Simulation summary

| Compound | System | Theory | Remark | Dissociation energy at 0 K [eV] |
|---|---|---|---|---|
| gas-phase dissociation SnCl4(SMe2)⁺ (in loosely held pieces) → SnCl3(SMe2)⁺ + Cl | - | ωB97M-V//ωB97X-D3(BJ) | not checked against measurements | 1.44 |
| gas-phase fragmentation [W(CO)4(OH2)]⁺ → [W(CO)4]⁺ + H2O | - | ωB97M-V//ωB97X-D3(BJ) | not checked against measurements; far from the other functionals | 1.85 |
| SH⁺ formation by elimination of neutral VCl3 from gas-phase VCl3(SH)⁺ | - | ωB97M-V//ωB97X-D3(BJ) | not checked against measurements; unsure, as CCSD(T) disagrees | 3.15 |
| unimolecular decomposition TiOF⁻ → F⁻ + TiO in vacuum | - | ωB97M-V//ωB97X-D3(BJ) | not checked against measurements; a ground state's spin is unsure | 3.91 |
| gas-phase dissociation CF3CH=CHCF3⁺ → CF3CHCH⁺ + CF3 | parent molecule: (E)-1,1,1,4,4,4-hexafluoro-2-butene | ωB97M-V//ωB97X-D3(BJ) | not checked against measurements | 2.43 |
| gas-phase dissociation Sc(OMe)3⁺ → Sc(OMe)2 + OCH3⁺ (rearranged) | - | ωB97M-V//ωB97X-D3(BJ) | not checked against measurements | 3.11 |
| gas-phase dissociation AsH2(OSiMe3)⁻ → AsH(OSiMe3)⁻ + H | - | ωB97M-V//ωB97X-D3(BJ) | not checked against measurements | 1.76 |
| dissociation of gas-phase CH3⁺ into CH2⁺ and H | - | ωB97M-V//ωB97X-D3(BJ) | not checked against measurements | 5.25 |
| gas-phase dissociation B(NMe3)⁺ → B + NMe3⁺ | - | ωB97M-V//ωB97X-D3(BJ) | not checked against measurements | 3.58 |
| the gas-phase dissociation Te(SiMe3)Cl⁻ → Te(SiMe3)⁻ + Cl | - | ωB97M-V//ωB97X-D3(BJ) | not checked against measurements | 2.20 |
| the gas-phase dissociation TaCl3(OiPr)⁺ → TaCl2(OiPr) + Cl⁺ | - | ωB97M-V//ωB97X-D3(BJ) | not checked against measurements; spin-contaminated | 10.88 |
| gas-phase dissociation GeF(dmamp)⁺ → Ge(dmamp)⁺ + F | dmamp: 1-dimethylamino-2-methyl-2-propoxo | ωB97M-V//ωB97X-D3(BJ) | not checked against measurements | 2.76 |
| dissociation of gas-phase NbO(OH)3⁺ into Nb(OH)3⁺ and O | - | ωB97M-V//ωB97X-D3(BJ) | not checked against measurements | 3.72 |
| gas-phase dissociation SiCpMe⁻ (rearranged) → SiCp⁻ (rearranged) + CH3 | - | ωB97M-V//ωB97X-D3(BJ) | not checked against measurements; a ground state's spin is unsure | 2.53 |
| gas-phase dissociation SiH3(OPh)⁻ → SiH2(OPh)⁻ + H | - | ωB97M-V//ωB97X-D3(BJ) | not checked against measurements; the ion is at best metastable | 1.41 |
| the gas-phase dissociation AsH(CF3)⁺ (rearranged) → As(CF3)⁺ (rearranged) + H | - | ωB97M-V//ωB97X-D3(BJ) | not checked against measurements | 2.73 |
| gas-phase dissociation Hf(NEtMe)4⁺ → Hf(NEtMe)3 + NEtMe⁺ (rearranged) | - | ωB97M-V//ωB97X-D3(BJ) | not checked against measurements | 2.50 |
| gas-phase dissociation BH2(vinyl)⁺ → BH(vinyl)⁺ + H | - | ωB97M-V//ωB97X-D3(BJ) | not checked against measurements | 1.42 |
| gas-phase dissociation LaMe2(OH)⁻ → LaMe2 + OH⁻ | - | ωB97M-V//ωB97X-D3(BJ) | not checked against measurements | 4.18 |
| the gas-phase dissociation MoCp(OH)⁺ → Mo(OH) + Cp⁺ | - | ωB97M-V//ωB97X-D3(BJ) | not checked against measurements | 6.23 |
| the gas-phase dissociation MoHF4⁻ → MoHF3⁻ + F | - | ωB97M-V//ωB97X-D3(BJ) | not checked against measurements | 5.51 |
| bond cleavage in gaseous SnClBr3⁻ yielding SnClBr2⁻ and a neutral Br atom | - | ωB97M-V//ωB97X-D3(BJ) | not checked against measurements | 1.43 |
| gas-phase dissociation SiPh(OMe)2⁻ → SiPh(OMe)⁻ + OCH3 | - | ωB97M-V//ωB97X-D3(BJ) | not checked against measurements | 4.17 |
| gas-phase dissociation c-C4HF7⁻ (much stretched) → C4HF6⁻ (SMILES F[C]1C(F)C(F)(F)C1(F)F) + F | parent molecule: heptafluorocyclobutane | ωB97M-V//ωB97X-D3(BJ) | not checked against measurements | 2.59 |